* L21 Co$_2$HfAl, elements: metals: DFT-r2SCAN lowest E$_f$ (antisite pair) 1.83 eV